First-principles data

Formula & Symmetry & Theory & Result \\
\hline
La10RuAl3 & P63/mmc & r2SCAN & quadrupole coupling size (Al) 4.90 MHz; highest NQR line (Al) 1.40 MHz \\
tetragonal Cr2 N1 O5 Sr2 & P4/mmm & r²SCAN+U & quadrupole coupling size (N) 2.23 MHz; highest NQR line (N) 1.84 MHz \\
monoclinic C13H18BrNO2 & P2_1 & r²SCAN+rVV10 & quadrupole coupling size (Br) 50.2 MHz; highest NQR line (Br) 27.4 MHz \\
tetragonal GdNi2B2C (gadolinium nickel borocarbide) & I4/mmm & r2SCAN & quadrupole coupling size (Ni) 10.6 MHz; highest NQR line (Ni) 5.30 MHz; field gradient Vzz (B) -1.20 ×10²¹ V/m²; field gradient's asymmetry (B) 0.00; quadrupole coupling size (B) 1.18 MHz; highest NQR line (B) 0.589 MHz \\